Simulation summary

Q: What does r²SCAN on HSE06 geometries give for Si on Al's site in wurtzite AlN [P63mc] (charge 0, spin 1/2, about Cs symmetry) (remark: this charge is never the stable one)?
A: The total spin population on the Al atoms is 0.38 electrons, the total spin population on the N atoms is 0.40 electrons and the total spin population on the Si atoms is 0.23 electrons.

Q: What does r²SCAN on HSE06 geometries give for a fluorine–hydrogen defect pair (F_O–H_i) in α-aluminum oxide (q = -1, S = 1/2, approximately C1 symmetry) (remark: this charge is never the stable one)?
A: The total spin population on the Al atoms is 0.52 electrons, the total spin population on the F atoms is 0.07 electrons, the total spin population on the H atoms is 0.14 electrons and the total spin population on the O atoms is 0.27 electrons.